DFT results

Li4GdOsO6 (C2, no. 5)
functional: r2SCAN shifted to the HSE06 gap
onset of direct absorption at 1 per μm: 2.92 eV
calculated onset above band gap: 0.10 eV
onset of direct absorption at 10 per μm: 4.33 eV
direct absorption at 589 nm: 0.00 per μm
efficiency of an ideal solar cell 0.5 μm thick by direct absorption: 3.9 %

C12H12Ag2N8Zn (P-421c, no. 114)
functional: r2SCAN+rVV10 shifted to the HSE06 gap
onset of direct absorption at 1 per μm: 4.99 eV
calculated onset above band gap: 0.01 eV
onset of direct absorption at 10 per μm: 5.16 eV
direct absorption at 589 nm: 0.00 per μm
efficiency of an ideal solar cell 0.5 μm thick by direct absorption: 0.0 %

Pb2V2O7 (P21/c)
functional: r2SCAN shifted to the HSE06 gap
onset of direct absorption at 1 per μm: 4.11 eV
calculated onset above band gap: 0.04 eV
onset of direct absorption at 10 per μm: 4.27 eV
direct absorption at 589 nm: 0.00 per μm
efficiency of an ideal solar cell 0.5 μm thick by direct absorption: 0.0 %

CsBaVF6 (Imma, no. 74)
functional: r2SCAN+U shifted to the HSE06 gap
onset of direct absorption at 1 per μm: 6.29 eV
calculated onset above band gap: 2.46 eV
onset of direct absorption at 10 per μm: 7.44 eV
direct absorption at 589 nm: 0.00 per μm
efficiency of an ideal solar cell 0.5 μm thick by direct absorption: 0.0 %

CaAsS3 (P21/c, no. 14)
functional: r2SCAN shifted to the HSE06 gap
onset of direct absorption at 1 per μm: 3.32 eV
calculated onset above band gap: 0.13 eV
onset of direct absorption at 10 per μm: 3.47 eV
direct absorption at 589 nm: 0.00 per μm
efficiency of an ideal solar cell 0.5 μm thick by direct absorption: 2.0 %

BaAl4O7 (Pnma, no. 62)
functional: r2SCAN shifted to the HSE06 gap
onset of direct absorption at 1 per μm: 6.55 eV
calculated onset above band gap: 0.52 eV
onset of direct absorption at 10 per μm: 7.36 eV
direct absorption at 589 nm: 0.00 per μm
efficiency of an ideal solar cell 0.5 μm thick by direct absorption: 0.0 %

SiH2ClF (Cmc21)
functional: r2SCAN+rVV10 shifted to the HSE06 gap
onset of direct absorption at 1 per μm: 7.23 eV
calculated onset above band gap: 0.52 eV
onset of direct absorption at 10 per μm: 8.07 eV
direct absorption at 589 nm: 0.00 per μm
efficiency of an ideal solar cell 0.5 μm thick by direct absorption: 0.0 %

LaSAt (R-3m)
functional: r2SCAN shifted to the HSE06 gap + spin-orbit coupling
onset of direct absorption at 1 per μm: 3.20 eV
calculated onset above band gap: 0.53 eV
onset of direct absorption at 10 per μm: 3.42 eV
direct absorption at 589 nm: 0.00 per μm
efficiency of an ideal solar cell 0.5 μm thick by direct absorption: 2.3 %

Zn4O(AsO4)2 (P21/c, no. 14)
functional: r2SCAN shifted to the HSE06 gap
onset of direct absorption at 1 per μm: 4.30 eV
calculated onset above band gap: 0.49 eV
onset of direct absorption at 10 per μm: 5.38 eV
direct absorption at 589 nm: 0.00 per μm
efficiency of an ideal solar cell 0.5 μm thick by direct absorption: 0.1 %

KVOF3 (C2/m, no. 12)
functional: r2SCAN+U shifted to the HSE06 gap
onset of direct absorption at 1 per μm: 4.37 eV
calculated onset above band gap: 0.01 eV
onset of direct absorption at 10 per μm: 6.89 eV
direct absorption at 589 nm: 0.00 per μm
efficiency of an ideal solar cell 0.5 μm thick by direct absorption: 0.0 %

La3LuZr4O14 (R-3m, no. 166)
functional: r2SCAN shifted to the HSE06 gap
onset of direct absorption at 1 per μm: 5.71 eV
calculated onset above band gap: 0.60 eV
onset of direct absorption at 10 per μm: 6.34 eV
direct absorption at 589 nm: 0.00 per μm
efficiency of an ideal solar cell 0.5 μm thick by direct absorption: 0.0 %

CoC6O2N6H8 (C2/m)
functional: r2SCAN+rVV10 shifted to the HSE06 gap
onset of direct absorption at 1 per μm: 5.73 eV
calculated onset above band gap: 1.56 eV
onset of direct absorption at 10 per μm: 5.77 eV
direct absorption at 589 nm: 0.00 per μm
efficiency of an ideal solar cell 0.5 μm thick by direct absorption: 0.0 %

Bi3TiTaO9 (P21)
functional: r2SCAN shifted to the HSE06 gap + spin-orbit coupling
onset of direct absorption at 1 per μm: 4.11 eV
calculated onset above band gap: 0.31 eV
onset of direct absorption at 10 per μm: 4.58 eV
direct absorption at 589 nm: 0.00 per μm
efficiency of an ideal solar cell 0.5 μm thick by direct absorption: 0.0 %

C17H16N2S3 (P-1, no. 2)
functional: r2SCAN+rVV10 shifted to the HSE06 gap
onset of direct absorption at 1 per μm: 3.76 eV
calculated onset above band gap: 0.00 eV
onset of direct absorption at 10 per μm: 3.98 eV
direct absorption at 589 nm: 0.00 per μm
efficiency of an ideal solar cell 0.5 μm thick by direct absorption: 0.4 %

Tl3PO3S (P63, no. 173)
functional: r2SCAN+rVV10 shifted to the HSE06 gap
onset of direct absorption at 1 per μm: 3.32 eV
calculated onset above band gap: 0.21 eV
onset of direct absorption at 10 per μm: 3.55 eV
direct absorption at 589 nm: 0.00 per μm
efficiency of an ideal solar cell 0.5 μm thick by direct absorption: 2.0 %

TlZnCrF6 (P312, no. 149)
functional: r2SCAN+U shifted to the HSE06 gap
onset of direct absorption at 1 per μm: 5.41 eV
calculated onset above band gap: 0.29 eV
onset of direct absorption at 10 per μm: 6.67 eV
direct absorption at 589 nm: 0.00 per μm
efficiency of an ideal solar cell 0.5 μm thick by direct absorption: 0.0 %

CeHfTi2O8 (I-4, no. 82)
functional: r2SCAN shifted to the HSE06 gap
onset of direct absorption at 1 per μm: 3.57 eV
calculated onset above band gap: 0.06 eV
onset of direct absorption at 10 per μm: 3.68 eV
direct absorption at 589 nm: 0.00 per μm
efficiency of an ideal solar cell 0.5 μm thick by direct absorption: 1.0 %

BiAlO3 (C2/c, no. 15)
functional: r2SCAN shifted to the HSE06 gap
onset of direct absorption at 1 per μm: 3.51 eV
calculated onset above band gap: 0.08 eV
onset of direct absorption at 10 per μm: 4.51 eV
direct absorption at 589 nm: 0.00 per μm
efficiency of an ideal solar cell 0.5 μm thick by direct absorption: 1.1 %

RbPb2BiCl8 (P2/m)
functional: r2SCAN shifted to the HSE06 gap + spin-orbit coupling
onset of direct absorption at 1 per μm: 3.06 eV
calculated onset above band gap: 0.38 eV
onset of direct absorption at 10 per μm: 3.21 eV
direct absorption at 589 nm: 0.00 per μm
efficiency of an ideal solar cell 0.5 μm thick by direct absorption: 3.3 %

RaSnTeO6 (P312)
functional: r2SCAN shifted to the HSE06 gap
onset of direct absorption at 1 per μm: 5.02 eV
calculated onset above band gap: 0.67 eV
onset of direct absorption at 10 per μm: 5.47 eV
direct absorption at 589 nm: 0.00 per μm
efficiency of an ideal solar cell 0.5 μm thick by direct absorption: 0.0 %

Li4Mn3Fe(BO3)4 (P1, no. 1)
functional: r2SCAN+U shifted to the HSE06 gap
onset of direct absorption at 1 per μm: 5.00 eV
calculated onset above band gap: 1.11 eV
onset of direct absorption at 10 per μm: 6.15 eV
direct absorption at 589 nm: 0.00 per μm
efficiency of an ideal solar cell 0.5 μm thick by direct absorption: 0.0 %

Ba3SmInS6 (R-3c, no. 167)
functional: r2SCAN+rVV10 shifted to the HSE06 gap
remark: 4f levels left out
onset of direct absorption at 1 per μm: 3.57 eV
calculated onset above band gap: 0.17 eV
onset of direct absorption at 10 per μm: 3.73 eV
direct absorption at 589 nm: 0.00 per μm
efficiency of an ideal solar cell 0.5 μm thick by direct absorption: 1.0 %

SrYF5 (C2/c, no. 15)
functional: r2SCAN shifted to the HSE06 gap
onset of direct absorption at 1 per μm: 9.61 eV
calculated onset above band gap: 0.12 eV
onset of direct absorption at 10 per μm: 10.34 eV
direct absorption at 589 nm: 0.00 per μm
efficiency of an ideal solar cell 0.5 μm thick by direct absorption: 0.0 %

C12H14N2O3S (P-1, no. 2)
functional: r2SCAN+rVV10 shifted to the HSE06 gap
onset of direct absorption at 1 per μm: 4.20 eV
calculated onset above band gap: 0.00 eV
onset of direct absorption at 10 per μm: 4.45 eV
direct absorption at 589 nm: 0.00 per μm
efficiency of an ideal solar cell 0.5 μm thick by direct absorption: 0.0 %

Sm4GaSbS9 (Aea2, no. 41)
functional: r2SCAN shifted to the HSE06 gap
remark: 4f levels left out
onset of direct absorption at 1 per μm: 3.17 eV
calculated onset above band gap: 0.09 eV
onset of direct absorption at 10 per μm: 3.35 eV
direct absorption at 589 nm: 0.00 per μm
efficiency of an ideal solar cell 0.5 μm thick by direct absorption: 3.0 %

CsRbAgCl3 (P21/m, no. 11)
functional: r2SCAN+rVV10 shifted to the HSE06 gap
onset of direct absorption at 1 per μm: 4.29 eV
calculated onset above band gap: 0.03 eV
onset of direct absorption at 10 per μm: 6.30 eV
direct absorption at 589 nm: 0.00 per μm
efficiency of an ideal solar cell 0.5 μm thick by direct absorption: 0.0 %

BaSr2GaO4F (I4/mcm, no. 140)
functional: r2SCAN shifted to the HSE06 gap
onset of direct absorption at 1 per μm: 5.88 eV
calculated onset above band gap: 0.15 eV
onset of direct absorption at 10 per μm: 6.56 eV
direct absorption at 589 nm: 0.00 per μm
efficiency of an ideal solar cell 0.5 μm thick by direct absorption: 0.0 %

TaVO4 (P2/c, no. 13)
functional: r2SCAN+U shifted to the HSE06 gap
onset of direct absorption at 1 per μm: 3.13 eV
calculated onset above band gap: 0.12 eV
onset of direct absorption at 10 per μm: 4.75 eV
direct absorption at 589 nm: 0.00 per μm
efficiency of an ideal solar cell 0.5 μm thick by direct absorption: 2.6 %

Gd(SO3)F (P21/m)
functional: r2SCAN shifted to the HSE06 gap
onset of direct absorption at 1 per μm: 6.37 eV
calculated onset above band gap: 0.11 eV
onset of direct absorption at 10 per μm: 7.90 eV
direct absorption at 589 nm: 0.00 per μm
efficiency of an ideal solar cell 0.5 μm thick by direct absorption: 0.0 %

K3TiCl7 (Cm, no. 8)
functional: r2SCAN+rVV10 shifted to the HSE06 gap
onset of direct absorption at 1 per μm: 3.20 eV
calculated onset above band gap: 0.02 eV
onset of direct absorption at 10 per μm: 3.36 eV
direct absorption at 589 nm: 0.00 per μm
efficiency of an ideal solar cell 0.5 μm thick by direct absorption: 2.8 %

germanium difluoride (C2/c, no. 15)
functional: r2SCAN+rVV10 shifted to the HSE06 gap
onset of direct absorption at 1 per μm: 5.46 eV
calculated onset above band gap: 0.46 eV
onset of direct absorption at 10 per μm: 5.64 eV
direct absorption at 589 nm: 0.00 per μm
efficiency of an ideal solar cell 0.5 μm thick by direct absorption: 0.0 %

C8H6N2O5W (P-1, no. 2)
functional: r2SCAN+rVV10 shifted to the HSE06 gap
onset of direct absorption at 1 per μm: 3.62 eV
calculated onset above band gap: 0.01 eV
onset of direct absorption at 10 per μm: 3.65 eV
direct absorption at 589 nm: 0.00 per μm
efficiency of an ideal solar cell 0.5 μm thick by direct absorption: 0.8 %